Simulation summary

SiO2 (space group #182), -2.4% uniaxial strain along [11-20], other dimensions held by DSH => calculated band gap 10.59 eV; vs expt.: unstrained SiO2 (amorphous, fused silica): band gap 9.0 eV (298 K)
ZnMgCaSi2 (space group #119) by HSE06 => calculated band gap 0.00 eV
Al6NPAs4 (space group #6) by HSE03 => calculated band gap 0.39 eV
SnFe3Y3 (space group #63) by HSE06 => calculated band gap 0.00 eV
YGe2 (space group #63), on the lattice of YSi2 by BEEF-vdW => calculated band gap 0.00 eV; vs expt.: unstrained YGe2 (phase not stated): band gap 0 eV (a metal, no gap)
Mo9Ta3W4 (space group #221) by PBEsol => calculated band gap 0.00 eV
VMgS2 (space group #12) by HSE06 => calculated band gap 2.64 eV
NiTa2F12 (space group P-1) by HSE06 => calculated band gap 6.33 eV
B5P2Bi2Sb (space group R3m), -3.6% biaxial strain in the (11-20) plane by PBEsol => calculated band gap 0.00 eV
C2F6Hg2O6S2 (space group #2), at 3 GPa by r2SCAN+D3(BJ) => calculated band gap 3.94 eV
MnZn (space group P4/mmm), spins up-up-down by PBEsol+SOC => calculated band gap 0.00 eV
AlHf7C2N2 (space group #25), +3% biaxial strain in the (001) plane by LDA => calculated band gap 0.00 eV